{"formula": "rhombohedral Hg₂CaTeO₆", "sg": "R3̄", "xc": "DFT-HSE06", "calculated smallest direct gap [eV]": 2.30, "calculated energy gap including spin-orbit interaction [eV]": 2.22, "calculated direct band gap with SOC [eV]": 2.22}
{"formula": "monoclinic RhBa₄AsBr₂", "sg": "P2/m", "xc": "r2SCAN+rVV10", "ΔE(VB1–VB2) [eV]": 0.19}
{"formula": "monoclinic ScAcTl₂Te₄", "sg": "P2/m", "xc": "r2SCAN+rVV10 shifted to the HSE06 gap", "refractive index n (λ → ∞)": 3.03, "optical dielectric constant": 9.17, "index of refraction at 589 nm": 3.70, "zero-frequency electronic birefringence Δn(0)": 0.081, "birefringence value (Δn) at λ = 589 nm": 0.173, "photon energy at which the direct absorption coefficient reaches 1 μm⁻¹ [eV]": 1.86}
{"formula": "orthorhombic RuMn₅Ti₆", "sg": "Immm", "xc": "DFT-r2SCAN", "enthalpy of formation [eV atom⁻¹]": -0.24}
{"formula": "monoclinic NpUCe₂N₄", "sg": "P2/m", "xc": "DFT-r2SCAN", "ω_p [eV]": 1.42, "√⟨v_F²⟩ [×10⁵ m/s]": 1.21, "ρ·λ [×10⁻¹⁶ Ω m²]": 33.0, "ħω_p,min [eV]": 1.37, "maximum plasma energy ħω_p [eV]": 1.46, "resistivity–mean free path product along the best axis [×10⁻¹⁶ Ω m²]": 29.2}
{"formula": "rhombohedral VBr₂", "sg": "R3̄m", "xc": "r2SCAN+U+rVV10", "effective hole mass parallel to the ab plane [m_0]": 4.6, "effective hole mass along the crystallographic c axis [m_0]": 6.1}
{"formula": "monoclinic Sc₅RbTe₈", "sg": "C2/m", "xc": "r2SCAN+rVV10", "atomic volume [Å^3/atom]": 31.4}
{"formula": "monoclinic BiSr₃O₆", "sg": "P2₁/c", "xc": "DFT-HSE06", "calculated smallest direct gap [eV]": 0.19}